Q: What does r2SCAN+rVV10 and r2SCAN give for ordered Mg0.5Cd0.5Se [R3m] (remark: signs depend on the cell's orientation)?
A: The piezoelectric constant d15 is 3.9 pC/N, the piezoelectric constant d22 is 4.6 pC/N, the piezoelectric constant d31 is 3.0 pC/N and the piezoelectric constant d33 is -6.1 pC/N.

Task: estimate the r2SCAN+rVV10 and r2SCAN result for LaGaSe2 [Cm] (remark: signs depend on the cell's orientation).
Answer: piezoelectric constant d11 0.4 pC/N, piezoelectric constant d12 -0.7 pC/N, piezoelectric constant d13 -0.4 pC/N, piezoelectric constant d15 3.1 pC/N, piezoelectric constant d24 -8.4 pC/N and piezoelectric constant d26 0.4 pC/N

Task: estimate the r2SCAN+U and HSE06 result for ZnNi2WO6 [R3] (remark: signs depend on the cell's orientation).
Answer: piezoelectric constant d11 7.1 pC/N, piezoelectric constant d14 -19.4 pC/N, piezoelectric constant d15 -44.3 pC/N, piezoelectric constant d22 -8.2 pC/N, piezoelectric constant d31 -6.2 pC/N and piezoelectric constant d33 -11.7 pC/N

Task: estimate the r2SCAN meta-GGA result for Ba2Si5N8 [Pmn21] (remark: signs depend on the cell's orientation).
Answer: piezoelectric constant d15 1.7 pC/N, piezoelectric constant d24 0.6 pC/N, piezoelectric constant d31 0.5 pC/N, piezoelectric constant d32 0.6 pC/N and piezoelectric constant d33 -1.0 pC/N

Q: What does r2SCAN meta-GGA give for Ba5Si2N6 [P2_12_12_1] (remark: signs depend on the cell's orientation)?
A: The piezoelectric constant d14 is -9.6 pC/N, the piezoelectric constant d25 is -22.7 pC/N and the piezoelectric constant d36 is -2.5 pC/N.

Task: estimate the r2SCAN meta-GGA result for Cu2CdSiTeS3 [Cm] (remark: signs depend on the cell's orientation).
Answer: piezoelectric constant d31 0.3 pC/N, piezoelectric constant d32 -3.3 pC/N, piezoelectric constant d33 3.5 pC/N and piezoelectric constant d35 -1.8 pC/N

Q: What does r2SCAN meta-GGA give for Li2CaHfF8 [I-4] (remark: signs depend on the cell's orientation)?
A: The piezoelectric constant d14 is -2.6 pC/N, the piezoelectric constant d15 is -2.0 pC/N, the piezoelectric constant d31 is -1.6 pC/N and the piezoelectric constant d36 is 7.3 pC/N.

Q: What does PBEsol+U give for bilayer ruthenate Ca3Ru2O7 (remark: signs depend on the cell's orientation)?
A: The piezoelectric constant d14 is 0.1 pC/N, the piezoelectric constant d16 is -2.0 pC/N, the piezoelectric constant d21 is 2.8 pC/N, the piezoelectric constant d22 is -3.9 pC/N, the piezoelectric constant d23 is 1.0 pC/N and the piezoelectric constant d25 is -1.6 pC/N.

Task: estimate the r2SCAN+rVV10 and r2SCAN result for 4H-PbI2 [P63mc] (remark: signs depend on the cell's orientation).
Answer: piezoelectric constant d15 11.1 pC/N, piezoelectric constant d31 0.3 pC/N and piezoelectric constant d33 -0.3 pC/N

Q: What does r2SCAN meta-GGA give for Cu2BeSiS4 [I-42m] (remark: signs depend on the cell's orientation)?
A: The piezoelectric constant d14 is -1.8 pC/N and the piezoelectric constant d36 is 0.4 pC/N.

Q: What does r2SCAN+rVV10 and r2SCAN give for MgGa2Te2Se2 [C2] (remark: signs depend on the cell's orientation)?
A: The piezoelectric constant d14 is 0.8 pC/N, the piezoelectric constant d16 is -4.0 pC/N, the piezoelectric constant d21 is -3.4 pC/N, the piezoelectric constant d22 is 1.1 pC/N, the piezoelectric constant d23 is 2.2 pC/N and the piezoelectric constant d25 is -1.3 pC/N.

Q: What does r2SCAN+rVV10 and r2SCAN give for brushite (CaHPO4·2H2O) (remark: signs depend on the cell's orientation)?
A: The piezoelectric constant d31 is 1.0 pC/N, the piezoelectric constant d32 is 0.6 pC/N, the piezoelectric constant d33 is -4.7 pC/N and the piezoelectric constant d35 is 5.0 pC/N.

Q: What does r2SCAN meta-GGA give for PtSi3P2 [P1] (remark: signs depend on the cell's orientation)?
A: The piezoelectric constant d21 is 0.7 pC/N, the piezoelectric constant d22 is -1.4 pC/N, the piezoelectric constant d23 is 0.5 pC/N, the piezoelectric constant d24 is 0.3 pC/N, the piezoelectric constant d25 is -0.3 pC/N and the piezoelectric constant d26 is 0.9 pC/N.

Q: What does r2SCAN meta-GGA give for AgZn2AlS4 [I-42m] (remark: signs depend on the cell's orientation)?
A: The piezoelectric constant d14 is -5.2 pC/N and the piezoelectric constant d36 is -2.6 pC/N.

Task: estimate the r2SCAN+U result for SrLaCoO4 [I4mm] (remark: signs depend on the cell's orientation).
Answer: piezoelectric constant d15 2.0 pC/N, piezoelectric constant d31 2.0 pC/N and piezoelectric constant d33 -5.0 pC/N

Q: What does r2SCAN+rVV10 and r2SCAN give for HgZn3Te4 [Pmn21] (remark: signs depend on the cell's orientation)?
A: The piezoelectric constant d15 is -2.3 pC/N, the piezoelectric constant d24 is -2.2 pC/N, the piezoelectric constant d31 is -0.5 pC/N, the piezoelectric constant d32 is -0.4 pC/N and the piezoelectric constant d33 is -0.1 pC/N.

Q: What does r2SCAN meta-GGA give for Cu2ZnSiTeS3 [Cm] (remark: signs depend on the cell's orientation)?
A: The piezoelectric constant d11 is 0.2 pC/N, the piezoelectric constant d12 is 0.3 pC/N, the piezoelectric constant d13 is -1.0 pC/N, the piezoelectric constant d15 is 1.6 pC/N, the piezoelectric constant d24 is -0.9 pC/N and the piezoelectric constant d26 is -0.8 pC/N.

Task: estimate the r2SCAN meta-GGA result for YInTeO6 [P312] (remark: signs depend on the cell's orientation).
Answer: piezoelectric constant d14 -1.0 pC/N and piezoelectric constant d22 1.5 pC/N

Task: estimate the r2SCAN meta-GGA result for SbP3O9 [Cc] (remark: signs depend on the cell's orientation).
Answer: piezoelectric constant d11 -0.8 pC/N, piezoelectric constant d12 12.1 pC/N, piezoelectric constant d13 2.6 pC/N, piezoelectric constant d15 -16.5 pC/N, piezoelectric constant d24 2.9 pC/N and piezoelectric constant d26 3.0 pC/N

Q: What does r2SCAN+U and HSE06 give for Ba2CoGe2O7 [P-42_1m] (remark: signs depend on the cell's orientation)?
A: The piezoelectric constant d14 is 4.4 pC/N and the piezoelectric constant d36 is -0.9 pC/N.

Q: What does r2SCAN meta-GGA give for Hg3BeS4 [I-42m] (remark: signs depend on the cell's orientation)?
A: The piezoelectric constant d14 is -24.9 pC/N and the piezoelectric constant d36 is -7.3 pC/N.

Q: What does r2SCAN meta-GGA give for KSb4F13 [I-4] (remark: signs depend on the cell's orientation)?
A: The piezoelectric constant d14 is -14.0 pC/N, the piezoelectric constant d15 is -27.3 pC/N, the piezoelectric constant d31 is -17.0 pC/N and the piezoelectric constant d36 is 33.4 pC/N.

Q: What does r2SCAN+U and HSE06 give for rhombohedral GdCr3(BO3)4 (remark: signs depend on the cell's orientation)?
A: The piezoelectric constant d11 is -6.1 pC/N and the piezoelectric constant d14 is 12.7 pC/N.

Task: estimate the r2SCAN+rVV10 and HSE06 result for Mg4MnTe5 [I-4] (remark: signs depend on the cell's orientation).
Answer: piezoelectric constant d14 5.8 pC/N, piezoelectric constant d15 4.2 pC/N, piezoelectric constant d31 2.1 pC/N and piezoelectric constant d36 5.8 pC/N